{"formula": "pristine α-Al2O3(1-102)", "case": "O atom (in C5H7O2; bonded to C, and to Al of the surface; accepting an H bond from O; one of 2 alike) of reacted acetylacetone (enol) (split into C5H7O2 (on Al) and H (on O)), surface coverage 0.82 nm⁻²", "xc": "PBEsol ΔSCF on r²SCAN+rVV10 geometries", "remark": "not checked against measurements; other products may be lower", "O 1s core-electron binding energy (CEBE) shift referenced to O attached to C in an isolated Hacac molecule [eV]": -0.28}
{"formula": "Ru(0001), with a quarter layer of O in hcp hollows (2×2)", "case": "band of the skeletal bend at N bonded to two C and two Ru (the higher in wavenumber of 2 such; one mode per cell) at the reacting site after the step SiMe3(NMe2) → SiMe3* + NMe2*, 1.0 nm² cell", "xc": "rev-vdW-DF2", "remark": "not checked against measurements; the product may have lower forms", "out-of-plane IR intensity per cell [km/mol]": 0.0}
{"formula": "H-covered Si(111)", "case": "reaction Ga(CH3)3(g) + H* → Ga(CH3)2* + CH4(g) (exchange with a surface group; the two bonds swap partners) at a surface Si atom, 1.15 nm² cell", "xc": "transition-state theory on r²SCAN+rVV10", "remark": "not checked against measurements", "lg(k/s⁻¹), adsorbed state → TS, at 800 °C": 6.4, "lg(k/s⁻¹), adsorbed state → TS, at 1000 °C": 7.3}
{"formula": "initially bare MgO(100), then modified (O replaced by 2 F: 0.7 per nm²)", "case": "recoil ejection of MgF2 from the surface, kick along the outward normal to the group MgF2 as a whole with ligands that it shared with its neighbours, which has 4 Mg-O and 5 F-Mg bonds to the surface and whose Mg lies 1.41 Å below the highest atom, 1.41 nm² cell at 0 K, one trajectory after a recoil of 11.7 eV", "xc": "r²SCAN molecular dynamics", "perpendicular kinetic energy E⊥ of MgF2 at 8.86 fs [eV]": 10.56, "perpendicular kinetic energy E⊥ of MgF2 at 18.44 fs [eV]": 8.43, "perpendicular kinetic energy E⊥ of MgF2 at 28.82 fs [eV]": 6.16, "perpendicular kinetic energy E⊥ of MgF2 at 41.1 fs [eV]": 4.06, "perpendicular kinetic energy E⊥ of MgF2 at 57.71 fs [eV]": 2.26, "perpendicular kinetic energy E⊥ of MgF2 at 78.86 fs [eV]": 1.17}
{"formula": "zircon-type HfO4Si", "case": "defect pair of B incorporated on the Si sublattice and P incorporated on the Si sublattice, charge +1, spin 1/2, about Cs symmetry, nucleus: B with 4 O at 1.45 to 1.62 Å, part of the defect, 1.62 Å from the atom with the most spin", "xc": "DD-PBE0 on HSE06 geometries", "isotropic ¹¹B hyperfine coupling constant [MHz]": -13.8, "dipolar hyperfine coupling T of ¹¹B (A∥ = a_iso + 2T) [MHz]": 2.99, "e²qQ/h for ¹¹B [MHz]": 1.72, "spin-up minus spin-down electron count in the atom's Voronoi cell [electrons]": -0.014}
{"formula": "a-SiO2 with 4.1 surface OH sites per nm²", "case": "band of the Si-O stretch of OH bonded to Si (the lower in wavenumber of 2 such; one mode per cell) at the reacting site before the step O-H* + O-Si(nPr)Cl2* → (O)2Si(nPr)Cl* + HCl (earlier: Si(nPr)Cl3 binds at O-H and loses Cl as HCl), slab model with a cell area of 1.5 nm²", "xc": "DFT-PBEsol", "remark": "one small patch, and a learned potential made the glass", "average bond length for the stretching mode [Å]": 1.642}
{"formula": "clean Si-Co-Si trilayer-terminated CoSi2(111)", "case": "C atom (bonded to 3 H and N; one of 8 alike) of intact adsorbed Ti(NMe2)4, surface coverage 0.91 nm⁻²", "xc": "r²SCAN ΔSCF on r²SCAN+rVV10 geometries", "remark": "not checked against measurements", "core-level C 1s binding-energy shift (relative to C bonded to 3 H and N in gaseous Ti(NMe2)4, a mean over 8 such atoms, after adding the adsorbate-free surface's work function) [eV]": -0.16, "initial-state part of the C 1s shift (relative to C bonded to 3 H and N in gaseous Ti(NMe2)4, a mean over 8 such atoms, after adding the adsorbate-free surface's work function) [eV]": 1.91, "final-state (screening) part of the C 1s shift (relative to C bonded to 3 H and N in gaseous Ti(NMe2)4, a mean over 8 such atoms, after adding the adsorbate-free surface's work function) [eV]": -2.07}
{"formula": "the aqueous cleavage of the Si-Si bond of SiH(OSiH3)2-SiH3 (a cluster model of silicon's native oxide) by OH⁻ with N(CH3)4⁺", "case": "3 further explicit waters, etchant at 1 mol/L, its parts already together, associative path", "xc": "ωB97M-V/SMD//B3LYP-D4", "remark": "this method missed its lab check", "overall free-energy barrier ΔG‡ (25 °C, largest climb from the reactants or any earlier minimum) [kJ/mol]": 28.9, "base-10 logarithm of the per-bond Eyring rate in s⁻¹ at 25 °C and a pre-associated etchant concentration of 1 mol L⁻¹": 7.7}
{"formula": "CuAl2", "sg": "I4/mcm", "case": "free-standing 0.8 nm thick (100) film, 8 atomic layers, both faces Al-terminated and cut 1.09 Å above the next Al layer, with 3.5 O atoms/nm² adsorbed in an ordered layer on the top face", "xc": "DFT-r2SCAN", "remark": "this method missed its lab check on elements' work functions; partly reconstructed from the ideal cut", "average work function of the top and bottom surfaces [eV]": 4.26}
{"formula": "H3O⁺-mediated Ge–Si bond hydrolysis in GeH(SiH3)(OH)–SiH3 (SiGe cluster model) in aqueous solution", "case": "direct reaction in 1 M etchant without forming an adduct, 3 extra explicit solvent waters", "xc": "B3LYP-D4/C-PCM", "remark": "this method missed its lab check; a structure keeps a stray imaginary mode; probably too high, as the hydronium must stay beside the bond; ωB97M-V's barriers for Ge and SiGe are far above those from measured etch rates", "Gibbs energy change at 25 °C on going from the structure at the foot of the ωB97M-V barrier to the one at its top [kJ/mol]": 187.3}
{"formula": "the reaction Hf(NH2)I3* + H* → Hf(NH2)I2* + HI* on Hf/N-terminated HfN(100)", "xc": "harmonic transition-state theory on optB88-vdW//rev-vdW-DF2", "remark": "the same calculation in rev-vdW-DF2 missed its lab check on barriers; freeing the products takes more than this barrier; a reactant or product has no intact minimum", "log10 of the forward rate coefficient in s⁻¹ per surface site at 200 °C, for unit coverages of the reactants": -15.6, "log10 of the forward rate coefficient in s⁻¹ per surface site at 300 °C, for unit coverages of the reactants": -10.5, "log10 of the forward rate coefficient in s⁻¹ per surface site at 400 °C, for unit coverages of the reactants": -6.9}
{"formula": "OZn", "case": "Os incorporated on the Zn sublattice, charge +1, spin 3/2, about Cs symmetry, nucleus: O with 3 Zn at 2.00 to 2.03 Å and 1 Os at 2.09 Å, 2.09 Å from the atom with the most spin", "xc": "DFT-HSE06", "remark": "the ground state is unsure", "isotropic ¹⁷O hyperfine constant A_iso [MHz]": 0.14, "¹⁷O dipolar hyperfine coupling T (A∥ = a_iso + 2T) [MHz]": -2.50, "¹⁷O quadrupolar coupling constant CQ [MHz]": -3.01, "EFG asymmetry parameter η": 0.72, "spin-up minus spin-down electron count in the atom's Voronoi cell [electrons]": 0.048, "p-orbital spin population in the atom's PAW sphere [electrons]": 0.014}
{"formula": "amorphous In-Ga-Zn oxide (In:Ga:Zn = 2:1:1)", "case": "In atom (bonded to 6 O; 3.65 Å from the defect) at an O vacancy with one H 3.4 Å away (charge -1; as H on metal; the missing O was bonded to 3 In and 1 Zn; the metals nearest to the vacant site are Ga at 1.6 Å, In at 1.7 Å, In at 2.4 Å, Zn at 3.0 Å and In at 3.6 Å)", "xc": "DFT-r2SCAN", "remark": "such values missed their lab check, which had only other elements; a learned potential made the glass; metals trap two of the electrons, and in HSE06 such forms are almost never as stable as charge +1", "C_Q(¹¹⁵In) [MHz]": -124, "EFG asymmetry parameter η": 0.78}
{"formula": "reaction WF6(gas) + 3/2 SiH2Cl2(gas) ⟶ W(solid) + 3/2 SiF4(gas) + 3 HCl(gas)", "xc": "CCSD(T) with measured sublimation enthalpies", "reaction enthalpy at 298 K [eV]": -4.12}
{"formula": "amorphous In-Ga-O with In:Ga = 3:1", "case": "In atom (bonded to 5 O at 2.09 to 2.17 Å), quenched structure 7, no defects", "xc": "r²SCAN with semicore states", "remark": "such values missed their lab check, which had only other elements; a learned potential made the glass", "C_Q(¹¹⁵In) [MHz]": 199}
{"formula": "a-In–Ga–Zn–O with cation ratio In:Ga:Zn = 5:1:3", "case": "Zn atom (bonded to 4 O at 1.97 to 2.04 Å), quenched structure 5, no defects", "xc": "LAK on r²SCAN geometries", "remark": "such values missed their lab check; a learned potential made the glass; the sign means little, as η is near 1", "electric quadrupole interaction constant C_Q(⁶⁷Zn) [MHz]": 9.8}
{"formula": "Ge dangling bond bonded to two Si atoms and one Ge atom near the interface between SiO2 and fully relaxed Si0.25Ge0.75(001)", "case": "0.9 Å into the Si0.25Ge0.75 from interface 1, total charge 0, reaction: Ge• + HF → Ge-F + H", "xc": "LC-ωPBE", "remark": "one path at one site in one model; the released atom ends up bonded, not free; an end point may not be fully relaxed; not checked against measurements", "EIS − E(DB⁰) − E(HF, gas) [eV]": -0.08, "apparent reaction barrier measured from the isolated neutral dangling bond and gaseous HF [eV]": 1.54}
{"formula": "saddle point for cleavage of the Sn-O bond of the Sn(OH)3-OSn(OH)3 model cluster of SnO2 by H2O, in aqueous solution", "case": "4 further explicit waters, in pure water, hydrolysis; at this point: Sn-O breaks and H transfer", "xc": "ωB97M-V/SMD//B3LYP-D4", "Wiberg bond order (WBO) of the tin–oxygen bond to the leaving group": 0.14, "central Sn atomic charge (IAO) [e]": 1.96, "IAO charge q(O) of the leaving atom [e]": -0.69}
{"formula": "bare (111)-oriented copper surface", "case": "Co atom (bonded to 3 C and N, and to 3 Cu of the surface) of intact adsorbed Co(CO)3(NO), surface coverage 1.14 nm⁻²", "xc": "PBEsol ΔSCF on r²SCAN+rVV10 geometries", "remark": "not checked against measurements; less sure for a transition metal in a compound", "EB(Co 2p3/2) + φ(adsorbate-free surface) − EB(Co 2p3/2 of gaseous Co(CO)3(NO), site bonded to N and 3 C) [eV]": -3.14}
{"formula": "gas-phase reaction between TiF4 and GeH3 yielding TiF3 and GeH3F by abstraction", "xc": "CCSD(T)//ωB97X-D3(BJ)", "remark": "the same calculation in ωB97M-V missed its lab check on transition metals' reaction enthalpies", "enthalpy change from reactants to products at 298 K [kJ/mol]": 15.1}
{"formula": "Si-doped GaAlAs2 (P-4m2, 1.4×10²¹ cm⁻³, 12.5% of Ga sites substituted)", "case": "ordered alloy, neutral dopants in a periodic supercell, undoped r2SCAN lattice parameters, without SOC", "xc": "LAK on r²SCAN geometries", "remark": "not checked against measurements; the sampled k-points may miss some valleys", "Fermi energy measured from the bottom of the conduction band in the dopant-free host with as many added electrons and a uniform neutralizing background [eV]": 0.496}
{"formula": "In_6 on clean Ge(100)-p(2×2) with buckled dimers", "case": "energetically preferred 3D or upright adsorption geometry", "xc": "r²SCAN+rVV10", "minimum intra-cluster In-In bond length [Å]": 2.86, "nearest-neighbour distance to surface Ge [Å]": 2.70, "overall charge state of the cluster from Bader charge analysis [e]": 1.55, "net spin magnetization of the cluster by Hirshfeld partitioning [μ_B]": 0.0, "adhesion energy relative to the free cluster frozen in its supported geometry (positive = bound) [eV]": 9.42}
{"formula": "HfO4Zr", "sg": "Pc", "case": "defect pair of Sc incorporated on the Hf sublattice and Y incorporated on the Hf sublattice, atomically ordered alloy, global-minimum geometry for each charge state q", "xc": "DD-r²SCAN", "remark": "the pair may not be bound; not checked against measurements", "lowest principal value of the defect elastic dipole, q = -2, Fermi energy at the valence-band maximum (expansion positive) [eV]": 6.7, "middle of the three eigenvalues of the elastic dipole P, charge state q = -2, Fermi level pinned at the VBM, P > 0 for expansion [eV]": 13.8, "largest elastic dipole eigenvalue at charge -2, Fermi energy at the valence-band maximum (positive if the lattice expands) [eV]": 17.4}
{"formula": "single antimony atom on the (111) face of gold", "xc": "r²SCAN+rVV10", "remark": "this method missed its lab check on barriers", "hopping barrier along the easiest diffusion direction [eV]": 0.216}